First-principles data

rev-vdW-DF2 run on SiO2(101) (α-cristobalite, 4.9 single silanols/nm²), band of the antisymmetric C-H stretch of CH3 bonded to Al (2 modes per cell) at the reacting site after the step O-SiMe3* + AlMe2(OiPr) → O-AlMe(OiPr)* + SiMe4 (earlier: SiMe3(NMe2) binds at O-H and loses NMe2 as HNMe2), cell area 1.6 nm² (remark: not checked against measurements; the product may have lower forms) finished: infrared intensity (per cell, field normal to the surface) = 5.1 km/mol